crystal & symmetry & case & theory & remark & result \\
\hline
intermetallic BaCu2Al & - & (10-10) thin film, about 7 Å thick (on the ordered crystal's own axes) & HSE06 hybrid DFT & - & calculated electronic band gap 0.00 eV \\
Ti2TaMn3 & P4/mmm & (110) surface, 8.4 Å film & WC & doubtful & work function 4.20 eV \\
ZrSi2C3 & Pmm2 & neutral V_C (site 4 of 4), 48-atom cell, from the pure elements & AM05 & doubtful: it includes the strain energy of another functional's geometry & energy of formation 3.06 eV \\
Cu2SiSe3(010) slab & Cc & 11.6 Å film & HSE06 hybrid DFT & - & calculated minimum direct energy gap 1.623 eV \\
ZrTi4NbN6 & P2/m & neutral Ti vacancy (site 1 of 2), 24-atom cell & vdW-DF-cx & - & electronic density of states near the Fermi level (within about 0.4 eV) 0.362 states/eV per atom \\
NiAg2Cu5 & Pmmm & neutral Ni vacancy, 32-atom cell & r2SCAN meta-GGA & - & mean radial displacement of the defect's first coordination shell (positive outward) 0.015 Å; maximum change in position of a host atom 0.090 Å \\
CdInGaSiAs4 & I-4 & - & r2SCAN meta-GGA & - & orientationally averaged effective hole mass (harmonic average) 0.119 m_0; Voigt–Reuss–Hill shear modulus 36.36 GPa; polycrystalline Young's modulus (Hill) 92.29 GPa; formation energy referenced to the I-42m phases of CdIn2SiAs4 and CdGa2SiAs4 -1.604 meV atom⁻¹; ν (Hill average) 0.269; polycrystalline P-wave velocity 4.685 km/s \\
K4LiCuAsSb & Cm & - & DFT-LDA & doubtful: it includes the strain energy of another functional's geometry & formation energy referenced to the Amm2 phases of K4Cu2AsSb and K4Li2AsSb -6.753 meV atom⁻¹ \\
HfZrIr2Sn2 & Pmn21 & - & GGA-PBEsol & - & E_form -0.60 eV atom⁻¹ \\
cesium zinc bromide CsZnBr3 & C2/m & - & HSE06 hybrid DFT & - & calculated electronic band gap 5.06 eV \\
intermetallic TiNb2Mo & Fm-3m & W_Nb, 1 in 32 & HSE06 hybrid DFT & - & substitution energy E_sub -0.07 eV \\
NiAs-type AlP & P63/mmc & S_P, 1 in 24 & GGA-PBEsol & - & substitution energy E_sub -1.20 eV \\
strontium gold phosphide SrAuP & P213 & K_Sr, 1 in 8 & GGA-PBEsol & - & substitution energy E_sub 1.65 eV \\
WMoS4 & - & V substituting for Mo in a sheet, 1 in 6 & r2SCAN+rVV10 & - & substitution energy E_sub 0.24 eV \\
SmScO3 & Pnma & (100) surface, 8.6 Å film & MACE-MPA-0 (machine-learned potential) & - & specific surface energy 1.14 J m-2 \\
spinel ZnGa2O4 & Fd-3m & Ir_Zn, 1 in 4 & vdW-DF-C09 & - & total magnetization of the cell 3 Bohr magnetons; largest atomic spin magnetic moment 2.148 Bohr magnetons \\